{"formula": "LiBaSmS3", "sg": "Pnma", "xc": "HSE", "remark": "4f levels left out", "calculated bandgap energy [eV]": 2.72}
{"formula": "PuIrSn", "sg": "P-62m", "xc": "r²SCAN", "g(EF) [per eV per atom]": 0.70}
{"formula": "CsBaZnF6", "sg": "Imma", "xc": "r²SCAN", "mean Bader basin volume V_Bader of Cs [Å³]": 36.7, "mean Bader basin volume V_Bader of Ba [Å³]": 24.6, "mean Bader basin volume V_Bader of Zn [Å³]": 7.5, "mean Bader basin volume V_Bader of F [Å³]": 16.3}
{"formula": "NaPb2RhO6", "sg": "R3", "xc": "r²SCAN", "2p-projected electron count per O site in the occupied bands": 4.9, "barycentre of the filled part of the O 2p band referenced to the Fermi energy [eV]": -3.35}
{"formula": "NiIr2Ge4", "sg": "C2/m", "xc": "r²SCAN", "Drude plasma energy ħΩ_p [eV]": 3.88, "rms Fermi velocity ⟨v_F²⟩^(1/2) [×10⁵ m/s]": 5.54, "resistivity–mean free path product (ρλ) [×10⁻¹⁶ Ω m²]": 19.2, "lowest plasma frequency ωp [eV]": 2.79, "max. plasma freq. [eV]": 5.16, "product of resistivity and electron mean free path along the most favourable axis [×10⁻¹⁶ Ω m²]": 11.0}
{"formula": "Nb2RhPt9", "sg": "P4/mmm", "xc": "r²SCAN", "E_form [eV atom⁻¹]": -0.47}
{"formula": "Li2RaGeS4", "sg": "I-42m", "xc": "r²SCAN", "mean Bader basin volume V_Bader of Li [Å³]": 4.2, "mean Bader basin volume V_Bader of Ra [Å³]": 30.1, "mean Bader basin volume V_Bader of Ge [Å³]": 12.6, "mean Bader basin volume V_Bader of S [Å³]": 34.4}
{"formula": "Ca2AgAl7", "sg": "P-4m2", "xc": "r²SCAN", "absorption cross section per unit volume of a small sphere in water from 400 to 700 nm [μm²/μm³]": 9.9, "absorption cross section per unit volume of a small sphere in water from 700 to 1350 nm [μm²/μm³]": 4.8}
{"formula": "KTlB2Br8", "sg": "R-3", "xc": "r²SCAN+rVV10 shifted to the HSE06 gap", "refractive index n (λ → ∞)": 1.87, "ion-clamped dielectric constant": 3.48, "real refractive index (589 nm)": 1.91, "birefringence in the long-wavelength limit": 0.006, "birefringence value (Δn) at λ = 589 nm": 0.008, "Abbe's number": 31}
{"formula": "C18H20CdN6O8", "sg": "P-1", "xc": "r²SCAN+rVV10", "2p-projected electron count per N site in the occupied bands": 3.4, "barycentre of the filled part of the N 2p band referenced to the valence band edge Ev [eV]": -4.91, "1s-projected electron count per H site in the occupied bands": 0.6, "barycentre of the filled part of the H 1s band referenced to the valence band edge Ev [eV]": -6.39}
{"formula": "NiCu3", "sg": "Pnma", "xc": "r²SCAN", "interband imaginary permittivity ε″ at 3 eV": 9.6, "interband imaginary permittivity ε″ at 5 eV": 5.0}
{"formula": "CaIn2Te4", "sg": "I4/m", "xc": "r²SCAN+rVV10 shifted to the HSE06 gap", "calculated optical absorption onset relative to Eg [eV]": 0.92, "photon energy at which the direct absorption coefficient reaches 10 μm⁻¹ [eV]": 2.69, "direct absorption coefficient at 589 nm [per μm]": 0.00, "ideal solar cell efficiency for a 0.5 μm thick absorber with direct absorption only [%]": 6.7}